Relaxed structures from a DFT study of interstitial H near the interface of Al2O3 on 4H-SiC(0001)

They can include metastable forms and reference structures, such as a clean host or a free molecule. Learned potentials proposed many of the starting structures, and made any amorphous part.

A periodic cell (Al100C150H9O162Si150, charge +1), relaxed in HSE06:
571
Lattice="10.6706 11.0892 0 -11.5242 11.0892 0 0.2194 0.2714 24.2736" pbc="T T T"
C -3.358 11.87 0.135
C 7.738 11.868 0.105
C -0.787 3.064 0.226
C -3.8 3.73 0.216
C -4.626 6.64 0.235
C 0.426 8.191 0.212
C -5.523 9.612 0.193
C 5.579 9.61 0.182
C -1.21 14.154 0.241
C -4.224 14.815 0.232
C -7.254 15.508 0.188
C 3.835 15.516 0.194
C -5.047 17.728 0.229
C -0.007 19.282 0.209
C 0.037 0.08 0.306
C -7.677 7.499 0.276
C 3.421 7.497 0.273
C -2.428 8.898 0.257
C -8.527 10.46 0.277
C 2.577 10.464 0.279
C -0.379 11.168 0.298
C -6.363 12.589 0.326
C 4.732 12.592 0.322
C -2.866 19.978 0.272
C 2.201 2.318 0.375
C 1.277 5.214 0.361
C -1.65 5.962 0.43
C 1.767 13.413 0.395
C 0.848 16.312 0.375
C -2.076 17.05 0.437
Si -2.505 2.503 0.792
Si -6.371 6.178 0.782
Si 4.729 6.173 0.774
Si -4.213 8.386 0.801
Si 6.881 8.382 0.809
Si -5.051 11.338 0.817
Si 6.047 11.339 0.804
Si -2.929 13.592 0.81
Si 0.446 1.827 0.895
Si -3.379 5.433 0.911
Si 1.693 6.995 0.865
Si -7.189 9.193 0.909
Si 3.911 9.192 0.904
Si -10.24 9.883 0.891
Si 0.862 9.883 0.89
Si -2.106 10.665 0.864
Si 8.983 10.663 0.864
Si 0.017 12.913 0.91
Si -5.93 14.34 0.861
Si 5.165 14.344 0.852
Si -3.804 16.52 0.915
Si 1.265 18.091 0.871
Si 2.623 4.037 1.006
Si -1.195 7.684 0.994
Si -8.048 12.143 0.99
Si 3.051 12.146 0.995
Si 2.191 15.132 1.023
Si -1.623 18.771 1.001
Si -0.404 4.724 1.056
Si -0.83 15.815 1.068
C -2.508 2.506 2.724
C -6.371 6.214 2.715
C 4.728 6.211 2.709
C -4.198 8.425 2.719
C 6.895 8.424 2.723
C -5.063 11.372 2.733
C 6.034 11.373 2.724
C -2.932 13.597 2.736
C 0.481 1.792 2.785
C -3.374 5.457 2.794
C 1.742 6.952 2.772
C -1.224 7.693 2.846
C -7.217 9.192 2.781
C 3.882 9.191 2.777
C -10.195 9.912 2.78
C 0.906 9.912 2.78
C -2.081 10.655 2.76
C 9.009 10.654 2.76
C -8.061 12.132 2.833
C 3.036 12.135 2.835
C 0.055 12.88 2.796
C -5.931 14.344 2.76
C 5.166 14.346 2.755
C -3.8 16.547 2.797
C 1.315 18.045 2.777
C 2.608 4.011 2.85
C -0.388 4.727 2.886
C 2.18 15.105 2.863
C -0.814 15.818 2.896
C -1.651 18.781 2.852
Si -1.238 1.289 3.397
Si -2.109 4.22 3.434
Si -5.088 4.984 3.394
Si 3.039 5.746 3.417
Si -2.945 7.19 3.412
Si -5.919 7.936 3.364
Si 5.176 7.934 3.363
Si -8.92 8.68 3.416
Si 2.179 8.677 3.411
Si -0.805 9.428 3.422
Si -3.787 10.149 3.383
Si 7.305 10.149 3.382
Si -6.761 10.897 3.418
Si 4.336 10.897 3.415
Si -9.778 11.634 3.423
Si 1.321 11.633 3.427
Si -1.664 12.378 3.405
Si -4.64 13.103 3.374
Si 6.456 13.104 3.368
Si -7.621 13.864 3.439
Si 3.478 13.867 3.443
Si -2.536 15.311 3.442
Si -5.515 16.072 3.394
Si 2.612 16.84 3.425
Si -3.373 18.279 3.415
Si -1.235 20.517 3.423
Si 0.902 3.499 3.465
Si 0.053 6.465 3.462
Si 0.475 14.588 3.475
Si -0.373 17.556 3.469
C -1.233 1.291 5.296
C 0.907 3.499 5.338
C -2.095 4.234 5.319
C 3.041 5.732 5.308
C 0.054 6.461 5.336
C -2.943 7.2 5.302
C -5.924 7.939 5.273
C 5.172 7.938 5.271
C 2.185 8.676 5.303
C -0.802 9.428 5.307
C -3.79 10.151 5.282
C 7.304 10.152 5.281
C -6.774 10.896 5.303
C 4.323 10.896 5.301
C -9.77 11.634 5.309
C 1.329 11.634 5.312
C -1.658 12.38 5.302
C -4.646 13.108 5.279
C 6.45 13.109 5.276
C -7.627 13.856 5.319
C 3.471 13.858 5.323
C 0.481 14.589 5.346
C -2.521 15.324 5.325
C -5.508 16.076 5.29
C 5.589 16.076 5.291
C 2.614 16.824 5.316
C -0.372 17.552 5.343
C -3.37 18.29 5.305
C 1.758 19.767 5.308
C -1.23 20.519 5.309
Si 0.475 1.774 5.938
Si 2.617 4.003 5.938
Si -0.382 4.732 5.945
Si -3.373 5.476 5.925
Si 4.747 6.221 5.925
Si 1.761 6.955 5.945
Si -1.234 7.7 5.929
Si -4.222 8.432 5.921
Si 6.873 8.432 5.92
Si -7.201 9.17 5.925
Si 3.895 9.169 5.922
Si 0.907 9.907 5.933
Si -2.088 10.654 5.922
Si 9.007 10.655 5.92
Si -5.067 11.383 5.915
Si 6.029 11.384 5.915
Si -8.059 12.127 5.926
Si 3.04 12.128 5.929
Si 0.05 12.862 5.942
Si -2.948 13.601 5.931
Si 8.148 13.601 5.928
Si -5.915 14.35 5.921
Si 5.183 14.35 5.923
Si 2.191 15.094 5.945
Si -3.8 16.566 5.928
Si 4.322 17.312 5.929
Si -1.661 18.791 5.932
Si 0.479 20.998 5.934
Si -0.808 15.823 5.951
Si 1.335 18.046 5.952
C 0.481 1.773 7.82
C 2.618 4 7.821
C -0.379 4.732 7.827
C -3.361 5.484 7.806
C 4.75 6.222 7.814
C 1.762 6.947 7.827
C -1.231 7.704 7.805
C -4.225 8.434 7.81
C 6.872 8.434 7.808
C -7.205 9.173 7.821
C 3.891 9.173 7.817
C 0.912 9.901 7.816
C -2.088 10.655 7.805
C 9.007 10.657 7.804
C -5.075 11.382 7.8
C 6.02 11.382 7.801
C -8.058 12.13 7.808
C 3.041 12.131 7.811
C 0.057 12.862 7.823
C -2.95 13.604 7.818
C 8.145 13.604 7.817
C -5.909 14.356 7.807
C 5.187 14.356 7.809
C 2.192 15.09 7.829
C -0.805 15.824 7.832
C -3.787 16.574 7.809
C 4.324 17.312 7.819
C 1.335 18.038 7.835
C -1.658 18.794 7.809
C 0.484 20.991 7.817
Si -0.814 2.999 8.436
Si -1.657 5.985 8.442
Si -2.518 8.929 8.438
Si 8.577 8.93 8.439
Si -0.371 11.129 8.434
Si -3.381 11.875 8.438
Si 7.714 11.875 8.439
Si -6.345 12.627 8.42
Si 4.753 12.627 8.426
Si -9.33 13.363 8.443
Si 1.769 13.363 8.45
Si -1.237 14.089 8.436
Si -7.194 15.583 8.436
Si 3.904 15.584 8.443
Si -2.083 17.075 8.447
Si -0.801 22.219 8.432
Si 1.332 5.222 8.456
Si -4.635 6.707 8.458
Si 3.467 7.449 8.453
Si 0.477 8.175 8.45
Si -5.498 9.661 8.462
Si 5.597 9.66 8.459
Si -8.485 10.412 8.451
Si 2.613 10.411 8.452
Si -4.208 14.865 8.455
Si 6.888 14.865 8.456
Si 0.905 16.312 8.465
Si -5.064 17.797 8.454
Si 3.041 18.539 8.459
Si 0.049 19.266 8.454
C -0.827 2.985 10.318
C -1.637 6.003 10.312
C -4.627 6.703 10.345
C 3.458 7.444 10.35
C 0.488 8.163 10.345
C -2.521 8.937 10.315
C 8.573 8.938 10.317
C -0.365 11.116 10.315
C -3.401 11.87 10.332
C 7.691 11.869 10.335
C -6.344 12.642 10.29
C 4.754 12.641 10.299
C -1.248 14.076 10.314
C -7.191 15.577 10.329
C 3.906 15.578 10.337
C -2.065 17.093 10.319
C -5.057 17.793 10.339
C 0.058 19.256 10.349
C -0.796 22.206 10.314
C 1.333 5.206 10.36
C -5.508 9.658 10.373
C 5.586 9.653 10.366
C -8.486 10.427 10.356
C 2.614 10.426 10.357
C -9.324 13.371 10.351
C 1.775 13.371 10.36
C -4.195 14.888 10.371
C 6.898 14.889 10.371
C 0.904 16.297 10.372
C 3.033 18.536 10.357
Si 0.477 1.761 10.893
Si 2.631 4.004 10.938
Si -0.404 4.728 10.933
Si 4.765 6.22 10.938
Si 0.912 9.882 10.947
Si -2.093 10.654 10.902
Si 8.999 10.656 10.901
Si 0.051 12.85 10.897
Si -2.961 13.59 10.889
Si 8.125 13.59 10.894
Si -5.896 14.356 10.91
Si 5.199 14.356 10.922
Si 2.203 15.094 10.948
Si -0.835 15.815 10.942
Si 4.34 17.31 10.945
Si 0.481 20.976 10.95
Si -3.303 5.541 11.033
Si 1.758 6.92 10.962
Si -1.235 7.723 10.956
Si -4.217 8.421 10.997
Si 6.875 8.421 10.996
Si -7.218 9.171 10.958
Si 3.878 9.166 10.956
Si -5.114 11.391 10.974
Si 5.977 11.381 10.98
Si -8.032 12.159 10.95
Si 3.067 12.157 10.959
Si -3.736 16.635 11.033
Si 1.329 18.014 10.968
Si -1.665 18.815 10.961
H 0.514 1.704 12.367
H 4.731 6.19 12.43
H 0.071 12.802 12.372
H 4.308 17.282 12.437
O -0.508 4.675 12.515
O -2.009 10.73 12.536
O 9.08 10.736 12.538
O -0.955 15.747 12.524
O 2.791 4.023 12.62
O 1.853 6.874 12.628
O -1.34 7.901 12.611
O -4.173 8.281 12.595
O 6.913 8.288 12.595
O -7.346 9.276 12.612
O 3.747 9.258 12.612
O 0.899 9.686 12.593
O 5.752 11.427 12.612
O -5.333 11.473 12.611
O -7.887 12.259 12.627
O 3.214 12.252 12.637
O -3.069 13.517 12.552
O 7.99 13.526 12.556
O -5.9 14.282 12.583
O 5.191 14.285 12.596
O 2.363 15.112 12.631
O 1.413 17.977 12.633
O -1.775 18.996 12.617
O 0.46 20.79 12.599
O -3.072 5.695 12.667
O -3.53 16.809 12.663
Al 4.251 10.836 13.479
Al -6.847 10.86 13.476
Al -7.481 14.011 13.534
Al -3.412 18.507 13.543
Al -1.748 4.128 13.633
Al -2.965 7.436 13.551
Al 3.605 13.999 13.553
Al 2.042 8.501 13.658
Al -0.917 9.442 13.677
Al -1.949 12.126 13.742
Al 9.127 12.146 13.734
Al -4.611 13.408 13.712
Al -2.157 15.164 13.659
Al 1.608 19.603 13.656
Al -1.377 20.54 13.681
Al 6.484 13.463 13.755
Al 2.57 5.444 13.907
Al 2.135 16.515 13.927
O -0.775 2.63 14.08
O -1.187 13.695 14.14
O -0.613 11.119 14.41
O 10.437 11.122 14.439
O -3.352 3.783 14.594
O -2.376 8.911 14.616
O -8.371 10.155 14.601
O 2.748 10.153 14.607
O -3.554 12.104 14.594
O 7.538 12.126 14.615
O -6.396 13.023 14.618
O 4.718 13.04 14.638
O -3.787 14.834 14.558
O -2.828 19.977 14.623
O 3.946 4.4 14.717
O 2.9 7.099 14.719
O 3.511 15.485 14.734
O 2.454 18.185 14.723
O 0.506 8.805 14.774
O 0.067 19.931 14.786
O 1.283 4.576 14.933
Al -10.035 11.025 14.866
Al 1.095 11.025 14.874
O -9.54 12.748 14.883
O 1.605 12.743 14.896
Al 0.707 2.838 14.971
O -1.311 5.22 15.042
O 0.846 15.628 14.953
O -5.933 10.462 15.127
Al 0.29 13.871 15.055
O -1.761 16.289 15.062
O -3.452 6.832 15.233
O 5.174 10.468 15.167
O -3.891 17.888 15.247
Al -3.113 5.158 15.711
Al -3.587 16.187 15.691
Al -4.404 11.181 15.775
Al 6.696 11.197 15.798
Al 0.158 5.494 15.972
Al -7.265 9.615 16.046
Al -0.279 16.564 15.966
Al 3.831 9.623 16.075
Al -2.937 8.394 16.217
Al -6.772 12.472 16.236
Al 4.326 12.469 16.249
Al -3.362 19.42 16.212
Al -7.08 15.486 16.402
Al 4.011 15.487 16.421
Al 2.842 7.169 16.474
Al 2.412 18.255 16.478
O -0.14 2.515 16.563
O 0.981 6.904 16.604
Al 0.38 8.63 16.6
O 0.591 10.666 16.629
O -0.557 13.463 16.639
O 0.545 17.981 16.595
Al -0.021 19.713 16.596
O -10.503 10.74 16.658
O -5.295 15.465 16.747
O -6.581 8.008 16.823
O 4.538 8.005 16.838
O 5.792 15.483 16.782
O -8.796 8.9 16.856
O 2.324 8.887 16.854
O -3.727 10.021 16.901
O 7.452 10.047 16.929
O -5.116 12.477 16.88
O 5.99 12.496 16.9
O -7.596 11.118 17.014
O 3.494 11.124 17.05
O -7.456 13.87 17.134
O 3.632 13.863 17.145
O -1.799 19.545 17.129
O -1.387 8.455 17.162
O -2.179 5.122 17.302
O 3.26 5.541 17.262
O -2.698 16.058 17.302
O 2.811 16.626 17.265
Al 0.361 1.15 17.515
H 9.095 10.898 17.521
Al -0.184 12.02 17.57
O -0.103 15.797 17.632
Al -1.057 3.633 17.728
O 0.363 4.74 17.667
O -3.811 7.465 17.709
Al -4.666 14.035 17.689
Al 6.393 14.062 17.719
Al -1.487 14.62 17.74
O -4.239 18.515 17.744
Al -9.132 10.497 17.824
Al 1.93 10.435 17.867
O -2.995 13.674 18.099
Al 5.599 7.736 18.229
Al -5.475 7.779 18.201
O 9.567 11.396 18.213
O 8.091 13.837 18.155
Al 1.902 5.184 18.43
Al -2.441 6.524 18.355
O -9.609 12.245 18.375
O 1.423 12.178 18.386
Al 1.439 16.255 18.412
Al -3.011 17.387 18.377
O 0.594 9.072 18.632
O -1.422 11.206 18.559
Al -8.172 13.245 18.615
Al 2.845 13.197 18.576
O 0.128 20.058 18.646
Al 7.131 10.231 18.727
Al -3.987 10.302 18.686
O 5.564 9.435 18.933
O -5.566 9.477 18.887
Al -1.591 19.801 18.942
Al -1.191 9.1 18.989
O -0.373 2.493 19.124
O 2.408 3.575 19.229
O -0.894 13.693 19.235
O 1.937 14.64 19.199
O -1.273 7.265 19.438
O -8.454 10.023 19.352
O 2.713 10 19.36
Al -2.372 12.527 19.411
Al 8.667 12.606 19.366
O -5.407 14.507 19.351
O 5.705 14.57 19.389
O -1.728 18.088 19.362
O 5.324 6.429 19.542
O -5.736 6.465 19.516
O 7.026 11.83 19.477
O -6.913 12.241 19.49
O 4.179 12.29 19.511
O -2.909 9.31 19.621
O 8.341 9.291 19.574
O -4.158 11.887 19.565
O -2.954 5.53 19.749
O 1.704 6.437 19.7
Al -6.816 10.421 19.696
Al 4.322 10.469 19.693
O 1.278 17.523 19.69
O -3.479 16.493 19.805
Al 1.386 19.496 19.833
Al -4.61 5.143 19.947
Al 1.785 8.424 19.85
Al -5.142 16.144 19.996
Al 1.037 2.821 20.109
Al 0.575 13.925 20.119
Al -5.581 13.082 20.449
Al 5.361 13.24 20.538
O 3.384 8.135 20.617
O -7.653 8.172 20.556
Al -1.669 6.297 20.925
Al -2.129 17.282 20.947
O -0.889 9.7 20.968
O -1.269 20.767 21.044
Al -6.667 6.901 21.065
Al 4.403 6.891 21.108
O 9.192 12.234 21.131
O -10.005 12.441 21.054
O 1.073 12.458 21.051
O 0.646 4.158 21.174
O -1.915 12.238 21.213
O 0.239 15.263 21.201
Al 1.493 5.793 21.432
Al -2.581 9.185 21.418
Al 8.554 9.171 21.429
Al 1.05 16.904 21.432
O 1.37 9.084 21.535
O -6.59 10.331 21.46
O 4.522 10.323 21.453
Al -0.381 11.348 21.513
Al 10.728 11.354 21.523
O 0.976 20.066 21.535
O 3.411 5.456 21.621
O -7.106 13.628 21.607
O 3.928 13.68 21.639
O 2.975 16.587 21.618
O -0.076 6.831 21.741
O -2.811 7.398 21.727
O -0.548 17.907 21.719
O -3.257 18.462 21.66
O -4.643 5.151 21.78
O -4.327 13.41 21.799
O 6.751 13.417 21.769
O -5.117 16.209 21.823
O -5.358 7.875 21.858
O 5.733 7.867 21.861
O 7.278 10.337 21.926
O -1.86 4.679 22.009
O -3.833 10.352 21.981
O -2.293 15.745 22.035
Al -8.063 9.318 22.058
Al 3.03 9.331 22.053
Al -8.528 12.52 22.138
Al 2.493 12.535 22.174
Al 7.825 12.018 22.349
Al -3.269 12.02 22.398
Al -3.449 3.955 22.526
Al -0.007 8.513 22.538
Al -5.346 9.588 22.505
Al 5.763 9.584 22.494
Al -3.89 15.019 22.547
Al -0.445 19.595 22.528
Al -4.209 6.784 22.583
Al -7.58 15.138 22.633
Al -4.639 17.863 22.576
Al -0.27 4.2 22.74
Al 3.454 15.186 22.654
Al -0.684 15.283 22.759
O -8.37 10.943 23.046
O -7.545 8.042 23.133
O 3.534 8.036 23.13
O -1.733 9.154 23.133
O 2.756 10.962 23.05
O -2.196 20.181 23.149
O 2.61 2.8 23.193
O 1.218 5.237 23.221
O -11.189 11.463 23.168
O -0.017 11.476 23.159
O 2.136 13.918 23.213
O 0.787 16.354 23.232
H -6.164 12.857 23.506
H 4.92 12.859 23.503
H -1.38 6.281 23.616
H -1.798 17.37 23.623
